Calculated properties

BLaNPt(100) surface in P4/nmm, tetragonal, 9.5 Å film | r2SCAN | workfunction 3.1 eV
CoSi4 in I4/mmm, tetragonal | PBEsol+DMFT | maximum PM-phase persistent d-shell moment 0.037 Bohr magnetons | maximum equal-time d-shell moment 1.279 Bohr magnetons
beta-NaFeO2-type magnesium silicon nitride, point defect Ir_Si, 1 in 8 | TM | net spin magnetic moment per cell 1 Bohr magnetons | maximum site-projected spin moment 0.511 Bohr magnetons
AuNb3 in P4/mmm, tetragonal | HSEsol | D(E) averaged from about 0.4 eV below to about 0.4 eV above EF 0.744 states/eV per atom
ordered In0.25Ga0.5Al0.25P in P-42m, tetragonal, point defect Hg_Ga, 1 in 8 | LDA | theoretical largest gap near EF 1.141 eV | theoretical electronic gap between occupied and empty levels 0.000 eV
S2Sn3Te2 in C2/m, monoclinic | r2SCAN | D(E) averaged from about 0.2 eV below to about 0.2 eV above EF 0.367 states/eV per atom
AlCNb2 MAX phase, point defect Ca_Nb, 1 in 16 | PET-OMat-S (machine-learned potential) | substitutional energy 2.1 eV
GaPt2Si in P21/m, monoclinic, point defect Ga_Si^{0}, 32-atom cell | r2SCAN | mean radial shift ⟨Δr⟩ of the defect's first neighbours (negative if inward) 0.074 Å | max. displacement of host atoms 0.115 Å
rutile VO2 in P42/mnm | LDA | net magnetic moment μ 0.3 μ_B/atom
Zr2Ta2WC5 in C2/m, neutral H interstitial, 30-atom cell | HSE06 | D(E) averaged from about 0.4 eV below to about 0.4 eV above EF 0.231 states/eV per atom
LiO3Ru(001) surface in Pnma, orthorhombic, 7.5 Å film | HISS (remark: doubtful: it includes the strain energy of another functional's geometry) | surface energy σ 0.3 J m-2
ordered GaP0.5Sb0.5, slab cut parallel to the (010) plane, about 7 Å thick ({11-20} on the underlying hexagonal axes), with B for the outermost Ga | PBEsol | theoretical band-gap energy 0.0 eV
Co7IrNi2(100) surface in C2/m, monoclinic, 18.7 Å film | r2SCAN | net magnetic moment μ 1.5 μ_B/atom
AsCd6K3P5Rb3 in P31m, trigonal | PBEsol | formation enthalpy -0.3 eV per atom
B1 neptunium monotelluride, point defect Ta_Np, 1 in 16 | LDA | D(E) averaged from about 0.4 eV below to about 0.4 eV above EF 3.382 states/eV per atom | spin polarization near EF 84.30 % | net spin magnetic moment per cell 65.08 Bohr magnetons | maximum site-projected spin moment 3.888 Bohr magnetons
Y3PdCu2 in P4/mmm, (110) surface, 7.3 Å film | HISS (remark: doubtful: it includes the strain energy of another functional's geometry) | surface energy σ 1.1 J m-2
SSeTeZn3(100) surface in Imm2, orthorhombic, 4.0 Å film | HSE06@PBE | theoretical minimum vertical band gap 2.822 eV
C3Lu4 in I-43d, cubic | PBEsol | directional harmonic mean hole mass ⟨1/mh*⟩⁻¹ 0.113 m0 | polycrystalline shear modulus in the Voigt-Reuss-Hill approximation 46.91 GPa | E_VRH 122.3 GPa | elastic constant C11 176.5 GPa | elastic constant C12 67.43 GPa | elastic constant C44 42.42 GPa
Pd8Sc2Te in P4/mmm, tetragonal, point defect H_i^{0}, 33-atom cell, from the pure elements | r2SCAN+SOC (remark: doubtful: it includes the strain energy of another functional's geometry) | E_form 0.1 eV
ordered HfS1.6Se0.4, atomically thin sheet | HSE12s | ionization potential 6.8 eV
CNTiZr in R3m, rhombohedral | TPSS | D(E) averaged from about 0.4 eV below to about 0.4 eV above EF 0.298 states/eV per atom
Ta8Zn in I4/mmm, (110) surface, 13.6 Å film | r2SCAN | workfunction 4.9 eV
AlO4W(110) surface in C2/m, monoclinic, 14.5 Å film | HSE03 | theoretical minimum vertical band gap 1.754 eV
InNi4Pd in F-43m, cubic, point defect Ga_In, 1 in 4 | r2SCAN | D(E) averaged from about 0.4 eV below to about 0.4 eV above EF 1.050 states/eV per atom
MoNi2, slab cut parallel to the (001) plane, about 11 Å thick, with Si for the outermost Ni | r2SCAN | workfunction 5.1 eV
AuCoS2(11-20) surface in P63/mmc, hexagonal, 6.6 Å film | HSEsol | theoretical band-gap energy 1.0 eV
Y3CuSiSe7 in P63, I substituting for Se (site 2 of 3), 1 in 14 | HSE03 | theoretical largest gap near EF 2.155 eV | theoretical electronic gap between occupied and empty levels 0.000 eV | net spin magnetic moment per cell 1 Bohr magnetons | maximum site-projected spin moment 0.200 Bohr magnetons
Sn4GeTe5 in R-3m, (11-20) surface, 4.4 Å film | r2SCAN | ionization potential 4.5 eV
Ca3Ga2Ge2 in Immm, orthorhombic, point defect Ga_i^{0}, 35-atom cell, from the pure elements | r2SCAN+SOC (remark: doubtful: it includes the strain energy of another functional's geometry) | E_form 1.8 eV
caesium tribromide (CsBr3) in Pnma, orthorhombic, (010) facet, 9.8 Å film | PBEsol | theoretical band-gap energy 2.1 eV
IrSrZn2 in R3m, rhombohedral, point defect Pt_Ir, 1 in 8 | r2SCAN (remark: doubtful) | D(E) averaged from about 0.4 eV below to about 0.4 eV above EF 0.427 states/eV per atom
C4Nb3Zr in R-3m, rhombohedral, point defect B_C (next to 3 Nb and 3 Zr), 1 in 16 | BEEF-vdW (remark: doubtful: it includes the strain energy of another functional's geometry) | substitutional energy 0.5 eV